- cubic SiC in F-43m, no. 216, O_i at the C core of the Lomer edge dislocation, Burgers vector 1/2⟨110⟩, line along ⟨110⟩, glide plane (001), core structure: 5/7 ring, one defect per 12.3 Å of line: dielectric-dependent r²SCAN hybrid on r²SCAN geometries (remark: the same calculation in r2SCAN missed its lab check in Si; the crystal between the cell's cores is strongly sheared) Eb to the dislocation (q = 0, Eb > 0 attractive) 4.27 eV
- Si in Fd-3m, interstitial Ru at the perfect screw dislocation, Burgers vector 1/2⟨110⟩, line along ⟨110⟩, core structure: glide set, reconstructed with a double period, one defect per 15.4 Å of line: r2SCAN (remark: this method missed its lab check) dislocation binding energy for a Fermi level 0.21 eV above the valence band maximum, positive if attractive 0.97 eV, dislocation binding energy for a Fermi level 0.57 eV above the valence band maximum, positive if attractive 0.97 eV
- cubic GaAs in F-43m, no. 216, Si replacing Ga at the As-core Frank partial of vacancy type, b = 1/3⟨111⟩, ξ = ⟨110⟩, SF plane (111), best core geometry from the search, supercell length 16.0 Å per defect along the line: r2SCAN (remark: this method missed its lab check in Si; includes the potential of a charged line, which depends on the cell) Eb to the dislocation (q = +1, Eb > 0 attractive) 0.41 eV